Calculated properties

r²SCAN run on BiSbAsP (No. 1) finished: mean P–neighbor distance (6 nearest neighbors) = 3.003 angstrom
r²SCAN run on Sc4SbP2S (No. 65) finished: mean P–neighbor distance (6 nearest neighbors) = 2.718 angstrom